Simulation summary

- TaZrCN (Pmm2), under 4 GPa: PBE a 2.884 Å, b-axis lattice constant 3.075 Å, c-axis lattice parameter 5.386 Å, mass density 10.37 g/cc, mean nearest-neighbour distance 2.243 Å, ⟨d⟩ from the Zr site to its 6 NNs 2.348 Å
- CsRbH$_2$ (cesium rubidium hydride) (R$\bar{3}$m): PBEsol a 4.296 Å, c-axis lattice parameter 21.21 Å, mass density 3.239 g/cc, mean nearest-neighbour distance 3.018 Å
- PbTi$_2$SnO$_6$ (lead titanium tin oxide) (P4mm), biaxial ε$_∥$ = -1.5%, (110) plane: r²SCAN a 5.406 Å, c-axis lattice parameter 4.469 Å, mass density 6.584 g/cc, mean nearest-neighbour distance 1.967 Å, shortest Ti–X distance (X in the first shell) 1.737 Å, distance from titanium to the furthest atom in its first coordination sphere 1.737 Å
- RuRh$_2$Co$_3$ intermetallic (P3m1): PBE a 2.650 Å, c-axis lattice parameter 12.45 Å, mass density 10.61 g/cc, mean nearest-neighbour distance 2.529 Å
- Sb$_4$S$_3$Se$_3$ (Pm): PBE+D3(BJ) a 11.14 Å, b-axis lattice constant 3.914 Å, c-axis lattice parameter 11.40 Å, mass density 5.483 g/cc, mean nearest-neighbour distance 2.611 Å, cell angle beta (conventional cell) 90.96 degrees
- Ti8Al4CN3 (P-3m1): r²SCAN a 3.001 Å, c-axis lattice parameter 27.26 Å, mass density 4.256 g/cc, mean nearest-neighbour distance 2.271 Å, shortest C–X distance (X in the first shell) 2.089 Å, distance from carbon to the furthest atom in its first coordination sphere 2.089 Å
- HfSnO4 (Cmmm): PBE a 6.847 Å, b-axis lattice constant 6.897 Å, c-axis lattice parameter 3.223 Å, mass density 7.882 g/cc, mean nearest-neighbour distance 2.093 Å, shortest Hf–X distance (X in the first shell) 2.086 Å
- CaEuAl$_8$ intermetallic (Cmmm): PBE a 6.149 Å, b-axis lattice constant 11.26 Å, c-axis lattice parameter 6.112 Å, mass density 3.202 g/cc, mean nearest-neighbour distance 2.745 Å